ε-FeSi [P213], Bi substituting for Si, 1 in 16
functional: OFR2
remark: doubtful: it includes the strain energy of another functional's geometry
substitution energy E_sub: 5.1 eV

Sr2CaPt7Si2 [C2/m], potassium substitutional on strontium, 1 in 6
functional: r2SCAN+SOC
remark: doubtful: it includes the strain energy of another functional's geometry
substitution energy E_sub: 1.7 eV

chalcopyrite copper indium diselenide, sulfur substitutional on selenium, 1 in 16
functional: DFT-PBEsol
substitution energy E_sub: -0.2 eV

TiGeO4 [Pmmm], Ga substituting for Ti (site 1 of 2), 1 in 8
functional: rev-vdW-DF2
substitution energy E_sub: 5.6 eV

LaNbSi3 [P63/mmc], Sr substituting for La, 1 in 6
functional: DFT-PBEsol
substitution energy E_sub: 1.2 eV

Ti3Cu4Al [Pmm2], germanium substitutional on aluminum, 1 in 4
functional: optB88-vdW
remark: doubtful: it includes the strain energy of another functional's geometry
substitution energy E_sub: 0.2 eV

ordered ScTe0.5Se0.5 [P6_3/mmc], iodine substitutional on tellurium, 1 in 8
functional: DFT-HSE06
substitution energy E_sub: 1.4 eV

c-zirconium(IV) nitride, tin substitutional on zirconium, 1 in 12
functional: DFT-PBEsol
substitution energy E_sub: 5.6 eV

Ni3InC [R-3m], nitrogen substitutional on carbon, 1 in 7
functional: DFT-r2SCAN
substitution energy E_sub: -0.3 eV

pyrite-type lead dioxide, iridium substitutional on lead, 1 in 8
functional: BEEF-vdW
remark: doubtful: it includes the strain energy of another functional's geometry
substitution energy E_sub: 0.4 eV

γ-Ge3N4 [Fd-3m], W substituting for Ge (6-fold site), 1 in 24
functional: DFT-PBEsol
remark: doubtful
substitution energy E_sub: 1.3 eV

ordered CuGa0.5Al0.5Se2 [I-42m], tin substitutional on aluminum, 1 in 5
functional: DFT-r2SCAN
substitution energy E_sub: 2.2 eV